Calculated properties

hydroxylated monoclinic ZrO$_2$($\bar{1}$11), with 4.5 bridging OH per nm², etch step *Zr + *OH + HF(g) → *Zr-F + H2O(g) (HF turning OH into H2O), 1.33 nm² cell | rev-vdW-DF2//r²SCAN+rVV10 (remark: not checked against measurements; no saddle was found; the barrier from the intact adsorbed state is unknown) | overall activation barrier including product desorption (maximum energy increase from any state to a subsequent one): 1.11 eV
ordinary bond between two C atoms close to where SiO$_2$ meets the polar faces of 4H-SiC (interface model 4), 1.1 Å into the 4H-SiC from interface 1, the Si face, (0001), of 4H-SiC against SiO2, total charge 0, reaction: C-C + H2 → C-H + H-C | r²SCAN+rVV10 (remark: one path at one site in one model; not checked against measurements) | initial-state energy on the reaction path, measured from the bare neutral site and isolated H$_2$: 0.03 eV | energy of the transition state with respect to the neutral site plus free H$_2$: 3.34 eV | energy of the reaction-path end point relative to the neutral site and H$_2$ at infinite separation: -0.15 eV
[FeCl$_3$(H$_2$O)$_3$](aq) + Cl⁻(aq) ⇌ [FeCl$_4$]⁻(aq) + 3 H$_2$O | PBE0-D3(BJ)/SMD//B3LYP-D4 with 12 explicit outer waters (remark: the same calculation in ωB97M-V/SMD missed its lab check; the method's mean absolute error on like measurements is 2.2 log units) | log10 K$_{assoc}$ at T = 25 °C: -3.3
α-Al$_2$O$_3$, Al-site Sb, charge -1, spin 1/2, about C3 symmetry, nucleus: Al with 6 O at 1.85 to 2.00 Å, 4.63 Å from the atom with the most spin, mean of 3 alike | r²SCAN on HSE06 geometries | ²⁷Al quadrupolar coupling constant: 2.53 MHz | N↑ − N↓ in the atom's Voronoi cell: 0.002 electrons
HfO$_2$:Co (Pca2₁, 3.12% cation-site substitution, 1.56% of O sites vacant for charge balance), stress-free, one quasi-random Hf31CoO63 cell, uniform polarization reversal with the polar and spacer layers swapping roles | DFT-PBEsol (remark: the same calculation in r2SCAN+rVV10 missed its lab check; another path to the same state is lower; real films switch at far lower fields) | intrinsic coercive field from the maximum slope of the switching path, forward: 17.5 MV/cm | intrinsic switching field from the maximum slope of the energy path, backward: 14.8 MV/cm
molybdenite (MoS$_2$) (space group P6$_3$/mmc), Mo-site Ba | r²SCAN+rVV10 with HSE06 band edges (remark: a charge may not be stable; not converged with the cell's size) | trap level E$_t$ − E$_v$ (0/+1): 0.09 eV | trap depth E$_c$ − E$_t$ (0/+1): 1.39 eV | trap level E$_t$ − E$_v$ (−2/−1): 1.20 eV | trap depth E$_c$ − E$_t$ (−2/−1): 0.28 eV
thermal ALD of Rh on Rh(111) using CpRh(butadiene) followed by O$_2$ and then CH$_3$OH, doses: 10 Pa for 2 s then 100 Pa for 10 s then 100 Pa for 10 s, with 5 s purges | a mean-field microkinetic model on RPBE//rev-vdW-DF2 (worse than guessing on published processes) (remark: this model missed its lab check; the precursor already loosens a ligand as it lands; the model has no sink for the precursor's carbon, so any that stays limits growth; self-limited growth) | net Rh atom uptake per ALD cycle at 300 °C: 1.5 atoms/nm²
Sc$_2$Al (space group P6$_3$/mmc) | rev-vdW-DF2 | shortest aluminum-scandium distance: 2.812 Å | d$_{min}$(Sc-Sc): 3.061 Å
isolated neutral Al–Zr diatomic system, lowest electronic state found, positive if the Zr end is positive | scalar-relativistic r²SCAN | net electric dipole at a pair distance of 0.5 Å: 3.04 D | net electric dipole at a pair distance of 0.6 Å: 4.81 D | net electric dipole at a pair distance of 0.7 Å: 5.06 D | net electric dipole at a pair distance of 0.8 Å: 4.64 D | net electric dipole at a pair distance of 0.9 Å: 3.60 D | net electric dipole at a pair distance of 1 Å: 3.19 D
InGaZnO$_4$ in a low-density amorphous state at 5.24 g/cm³, O atom (bonded to 1 In and 3 Ga; to 3 Ga without the defect; 2.66 Å from the defect) at interstitial H (charge -1; as H on metal; nearest metals Ga at 1.5 Å, Zn at 2.7 Å, Ga at 2.8 Å, Ga at 3.0 Å and In at 3.0 Å) | LAK on r²SCAN geometries (remark: such values missed their lab check; a learned potential made the glass; usually not the lowest form at this charge) | ¹⁷O quadrupole coupling C_Q (eQV_zz/h): 2.61 MHz
amorphous In-Ga-Zn oxide (In:Ga:Zn = 2:2:1), Ga atom (bonded to 4 O; 2.84 Å from the defect) at interstitial H (charge +1; as a hydroxyl; nearest metals Ga at 2.4 Å, Zn at 2.6 Å, In at 2.7 Å, Ga at 2.8 Å and In at 2.9 Å) | LAK on r²SCAN geometries (remark: such values missed their lab check; a learned potential made the glass) | ⁷¹Ga quadrupole coupling C_Q (eQV_zz/h): 23.2 MHz
the aqueous cleavage of the Si-Ge bond of SiH2(GeH3)-GeH3 (a cluster model of SiGe) by water (helped by ethylenediamine), 3 further explicit waters, etchant at 1 mol/L, associative path | LC-ωPBE-D3(BJ)/SMD//B3LYP-D4 (remark: this method missed its lab check; the change with temperature is unreliable; ωB97M-V's barriers for Ge and SiGe are far above those from measured etch rates) | log10 of the Eyring rate constant per bond (s⁻¹) at 80 °C and 1 M etchant: 0.6
Re$_3$B (space group Cmcm) | r²SCAN + SOC (remark: not checked against measurements; the lattice has imaginary phonons at 295 K in one or more functionals) | ballistic conductance per unit area across the (111) plane: 0.846 ×10¹⁵ S/m² | average Sharvin conductance per unit area over all plane orientations: 0.727 ×10¹⁵ S/m²
gas-phase dissociative ionization e⁻ + SiCl2(NMe3) → SiCl2⁺ + NMe3 + 2 e⁻ | B2GP-PLYP-D3(BJ)//ωB97X-D3(BJ) (remark: not checked against measurements) | thermochemical threshold at 0 K: 10.72 eV
GaAs (space group F$\bar{4}$3m), under a constant hydrostatic pressure of 8 GPa, in shear on (111) along [11-2], other stresses relaxed, stress and strain counted from the hydrostatic state | DFT (r2SCAN) | lowest vibrational frequency of a small supercell strained 24.5% in shear (rigid translations removed, imaginary shown as negative): 1.74 THz
interstitial O in amorphous In-Ga-Zn oxide (In:Ga:Zn = 5:1:3), at a site where it rests at charge 0 as a peroxide ion, with O bonded to In at 2.15 Å, In at 2.15 Å, Ga at 2.33 Å, and O bonded to Ga at 1.91 Å, In at 2.51 Å, Fermi level at the conduction band minimum, against ½O2 | DFT (r2SCAN) (remark: a learned potential made the glass; not checked against measurements, and a related check on crystals missed; a single hole may be bound too weakly; one site in one model) | defect formation energy E^f[X^q] for q = -1: 0.24 eV
amorphous InZnO_x (In/Zn = 1/1), Zn atom (bonded to 5 O at 1.91 to 2.45 Å), defect-free, quenched sample 2 | HSE06 on r²SCAN geometries (remark: such values missed their lab check; a learned potential made the glass) | C_Q(⁶⁷Zn): 22.8 MHz
the reaction cyclo[CH2CH2CHCHCH]* → CpH* + H* on Si-terminated Mo3Si(110) | RPBE//rev-vdW-DF2 | activation energy (E$_a$) relative to the adsorbed reactant state: 1.06 eV
solution-phase reaction H$_3$PO$_4$ + SiH(OSiH$_3$)$_3$ → Si(OSiH$_3$)$_3$(OP(O)(OH)$_2$) + H$_2$ (solvent: water), undissociated molecules at 1 mol/L in pure water, no explicit solvent | LC-ωPBE-D3(BJ)/SMD//B3LYP-D4 (remark: checked against only a few measurements) | ΔG of reaction (25 °C): -79.1 kJ mol⁻¹
O-site Cl dopant in amorphous InGaZnO (In/Ga/Zn = 1/1/4), Fermi level at the conduction band minimum, against ½Cl2 and ½O2 | hybrid DFT (HSE06) (remark: a learned potential made the glass; not checked against measurements) | standard deviation of the formation energy over sites, charge state +1: 0.67 eV
Ir(111)-(2×2) with 0.25 ML of O in fcc sites, B atom (bonded to 3 H, and to 3 Ir of the surface) of intact adsorbed BH3, coverage 0.98 per nm² | r²SCAN on r²SCAN+rVV10 geometries (remark: at best metastable, as a reacted form is lower) | Q$_{Bader}$ of B (ground state): 1.31 e | final-state partial charge on B from Bader analysis, including the charge of the core hole: -0.24 e | core-hole-induced increase in the adsorbate's Bader electron count (overestimates CT): 1.27
reaction CCCC* → 2 C2* on Al-terminated γ-TiAl(110) | optB88-vdW//rev-vdW-DF2 (remark: the same calculation in rev-vdW-DF2 missed its lab check) | activation energy (E$_a$) relative to the adsorbed reactant state: 0.70 eV
amorphous GaZnO_x (Ga/Zn = 1/5), Zn atom (bonded to 3 O and 1 H; to 4 O without the defect; 1.79 Å from the defect) at an O vacancy holding two H (charge +2; as one H on metal and a hydroxyl; the missing O was bonded to 2 Ga and 1 Zn; nearest metals Ga at 1.4 Å, Zn at 1.9 Å, Ga at 2.3 Å, Zn at 3.6 Å and Zn at 3.6 Å) | DFT (r2SCAN) (remark: not checked against measurements; a learned potential made the glass; includes a lasting rearrangement of the glass; without the cell's charged background, about 0.2 eV higher per unit of positive charge; with the core hole its sign may differ) | Zn 1s binding energy shift without final-state effects, relative to the Zn average in the defect-free film: 0.48 eV | initial-state ΔBE(Zn 1s) vs. the same atom without the defect: 0.63 eV
Sn at the Σ13 (431) symmetric tilt grain boundary about [$\bar{1}$11] in bcc Mo, one solute atom per 1.01 nm² | DFT (r2SCAN) (remark: only its sign was checked against measurements) | Rice-Wang ΔW$_{sep}$ per solute, no solute migration to a better surface site after cleavage (< 0 embrittling): -1.63 eV | change in ideal work of separation per area, solute remaining where cleavage leaves it: -0.26 J/m2